heavily Pb-doped Si3Ge (P-4m2) with 3.12% substitution on the Ge sublattice (3.8×10²⁰ cm⁻³), ordered alloy, periodic array of neutral dopants, at the undoped r2SCAN lattice, no spin-orbit coupling | HSE06 on r2SCAN geometries (remark: not checked against measurements) | dopant scattering potential for electrons (rms matrix element times cell volume, between states 0.57 Å⁻¹ apart and 0.21 eV from the band edge) 15 eV Å³